Computed values

When C_i near the SiO2/4H-SiC(11-20) interface (0.7 Å into the amorphous SiO2 from interface 2, bonded to 1 C + 1 O at charge +2, bonded to 1 C + 1 O + 1 Si at charge -2) is calculated with HSE06 (remark: one site in one model; this method missed its lab check), the trap energy E_T − E_V for the 0/-1 transition, with respect to the a-SiO2 valence band is 5.23 eV and the trap depth below the conduction band of amorphous SiO2, 0/-1 transition is 2.24 eV.